ωB97M-V/SMD//B3LYP-D4 gives the reaction of HF with Si(GeH₃)(SiH₃)(OH)–GeH₃ (model compound for SiGe) that cleaves the Si–Ge linkage in aqueous solution (extra explicit waters: 3, etchant: 1 M, mechanism: associative) (remark: this method missed its lab check) a Gibbs energy of the reactant complex relative to the separated reactants (25 °C) of 20.1 kJ/mol, a Gibbs energy of the first intermediate relative to the separated reactants (adduct, 25 °C) of 57.1 kJ/mol, a Gibbs energy of the second transition state relative to the separated reactants (Si-Ge breaks, 25 °C) of 72.0 kJ/mol, a Gibbs energy of the second intermediate relative to the separated reactants (with the bond broken and a new group on the center, 25 °C) of 56.6 kJ/mol, a Gibbs energy of the third transition state relative to the separated reactants (2 H transfers, 25 °C) of 61.3 kJ/mol and a Gibbs energy of the product complex relative to the separated reactants (25 °C) of -71.3 kJ/mol.
ωB97M-V/SMD//B3LYP-D4 gives Si–O bond cleavage in Si(OSiH₃)(OH)₂-OSiH₃ (a cluster model of SiO₂) by HF₂⁻ in aqueous solution (microsolvated with 1 extra H2O, 1 mol·L⁻¹ etchant, associative (via adduct)) (remark: this method missed its lab check; with so few waters the separated reactants lie too high, so the etchant seems too reactive) a Gibbs energy of the reactant complex relative to the separated reactants (25 °C) of 8.8 kJ/mol, a Gibbs energy of the first transition state relative to the separated reactants (Si-F forms, 25 °C) of 38.2 kJ/mol, a Gibbs energy of the intermediate relative to the separated reactants (adduct, 25 °C) of 26.1 kJ/mol, a Gibbs energy of the second transition state relative to the separated reactants (Si-O breaks and H transfer, 25 °C) of 35.8 kJ/mol and a Gibbs energy of the product complex relative to the separated reactants (25 °C) of 11.4 kJ/mol.
r2SCAN-D4/SMD//B3LYP-D4 predicts that the aqueous cleavage of the In-O bond of In(OH)2(H2O)-OZn(OH)(H2O)2 (a cluster model of an oxide of In, Ga, Zn or Sn, such as IGZO or ITO) by HCl (3 further explicit waters, etchant at 1 mol/L, its parts already together, a path on which the metal first binds the new group) (remark: this method missed its lab check; includes the metal's uptake of water; the metal may hold too few waters; forms with a further bridge, which can be much lower, were left out) has a Gibbs energy of the reactant complex relative to the separated reactants (25 °C) of -73.2 kJ/mol, a Gibbs energy of the first transition state relative to the separated reactants (In-Cl forms, 25 °C) of -52.7 kJ/mol, a Gibbs energy of the intermediate relative to the separated reactants (with the bond whole and a new group other than water on the metal, 25 °C) of -87.0 kJ/mol, a Gibbs energy of the second transition state relative to the separated reactants (In-O breaks, 25 °C) of -57.5 kJ/mol and a Gibbs energy of the product complex relative to the separated reactants (25 °C) of -72.3 kJ/mol.
ωB97M-V/SMD//B3LYP-D4 predicts that aqueous-phase Ge–O bond scission in the cluster model Ge(GeH₃)₃–OGeH₃ of native GeOx, etchant H₃PO₄ (extra explicit waters: 3, etchant: 1 M, mechanism: associative) (remark: this method missed its lab check) has a Gibbs energy of the reactant complex relative to the separated reactants (25 °C) of 7.5 kJ/mol, a Gibbs energy of the first transition state relative to the separated reactants (Ge-O forms, 25 °C) of 52.1 kJ/mol, a Gibbs energy of the intermediate relative to the separated reactants (adduct, 25 °C) of 19.4 kJ/mol and a Gibbs energy of the product complex relative to the separated reactants (25 °C) of -3.1 kJ/mol.
ωB97M-V/C-PCM//B3LYP-D4 gives the aqueous cleavage of the Ge-Si bond of Ge(SiH3)3-SiH3 (a cluster model of SiGe) by OH⁻ with N(CH3)4⁺ (3 further explicit waters, etchant at 1 mol/L, its parts already together, direct path with no adduct) (remark: this method missed its lab check) a Gibbs energy of the reactant complex relative to the separated reactants (25 °C) of 39.2 kJ/mol, a Gibbs energy of the intermediate relative to the separated reactants (with the bond broken and a new group on the center, 25 °C) of 107.3 kJ/mol, a Gibbs energy of the second transition state relative to the separated reactants (H transfer, 25 °C) of 125.3 kJ/mol and a Gibbs energy of the product complex relative to the separated reactants (25 °C) of 34.1 kJ/mol.
ωB97M-V/SMD//B3LYP-D4 gives F⁻ attack, with NH₄⁺, on the Si-Si bond of SiH(OH)-Si in water, at an edge site of a ten-atom Si cluster capped with H that models a Si(100) surface (3 additional explicit water molecules, 1 M preassociated etchant, associative pathway) (remark: this method missed its lab check) a Gibbs energy of the reactant complex relative to the separated reactants (25 °C) of 14.7 kJ/mol, a Gibbs energy of the first transition state relative to the separated reactants (Si-F forms, 25 °C) of 41.8 kJ/mol, a Gibbs energy of the first intermediate relative to the separated reactants (adduct, 25 °C) of 27.9 kJ/mol, a Gibbs energy of the second transition state relative to the separated reactants (Si-Si breaks, 25 °C) of 41.8 kJ/mol, a Gibbs energy of the second intermediate relative to the separated reactants (with the bond broken and a new group on the center, 25 °C) of 32.0 kJ/mol and a Gibbs energy of the third transition state relative to the separated reactants (H transfer, 25 °C) of 41.6 kJ/mol.
r2SCAN-D4/SMD//B3LYP-D4 predicts that the aqueous cleavage of the Si-O bond of Si(OSiH3)F2-OSiH3 (a cluster model of SiO2) by HF2⁻ (6 further explicit waters, etchant at 1 mol/L, associative path) (remark: this method missed its lab check) has a Gibbs energy of the reactant complex relative to the separated reactants (25 °C) of 25.3 kJ/mol, a Gibbs energy of the first transition state relative to the separated reactants (Si-F forms, 25 °C) of 28.7 kJ/mol, a Gibbs energy of the first intermediate relative to the separated reactants (adduct, 25 °C) of 1.7 kJ/mol, a Gibbs energy of the second transition state relative to the separated reactants (Si-F forms and H transfer, 25 °C) of 29.4 kJ/mol, a Gibbs energy of the second intermediate relative to the separated reactants (adduct, 25 °C) of -5.2 kJ/mol and a Gibbs energy of the third intermediate relative to the separated reactants (adduct, 25 °C) of -5.6 kJ/mol.
ωB97M-V/C-PCM//B3LYP-D4 predicts that the aqueous cleavage of the Si-Si bond of Si(SiH3)F2-SiH3 (a cluster model of silicon) by water (4 further explicit waters, in pure water, associative path) (remark: this method missed its lab check) has a Gibbs energy of the reactant complex relative to the separated reactants (25 °C) of 29.9 kJ/mol, a Gibbs energy of the first transition state relative to the separated reactants (Si-O forms and H transfer, 25 °C) of 48.4 kJ/mol, a Gibbs energy of the intermediate relative to the separated reactants (adduct, 25 °C) of 41.2 kJ/mol, a Gibbs energy of the second transition state relative to the separated reactants (Si-Si breaks and H transfer, 25 °C) of 87.4 kJ/mol and a Gibbs energy of the product complex relative to the separated reactants (25 °C) of -99.8 kJ/mol.
ωB97M-V/SMD//B3LYP-D4 predicts that HF attack, with H₃O⁺, on the Si-Si bond of SiH₂-Si in water, at an edge site of a ten-atom Si cluster capped with H that models a Si(100) surface (reactants plus 3 explicit H2O, preformed etchant complex conc. 1 M, direct non-adduct route) (remark: this method missed its lab check) has a Gibbs energy of the reactant complex relative to the separated reactants (25 °C) of 29.6 kJ/mol, a Gibbs energy of the transition state relative to the separated reactants (Si-F forms, Si-Si breaks and 4 H transfers, 25 °C) of 129.0 kJ/mol and a Gibbs energy of the product complex relative to the separated reactants (25 °C) of -34.1 kJ/mol.
ωB97M-V/C-PCM//B3LYP-D4 gives aqueous H₃O⁺-assisted acid hydrolysis of the Si-H bond in the Si model cluster Si(SiH₃)(OH)₂-H (explicit solvation by 3 extra waters, 1 molar etchant, direct channel, not via an adduct) (remark: this method missed its lab check; probably too high, as the hydronium must stay beside the bond) a Gibbs energy of the reactant complex relative to the separated reactants (25 °C) of 33.1 kJ/mol, a Gibbs energy of the transition state relative to the separated reactants (Si-O forms, Si-H breaks and 2 H transfers, 25 °C) of 118.3 kJ/mol and a Gibbs energy of the product complex relative to the separated reactants (25 °C) of -44.2 kJ/mol.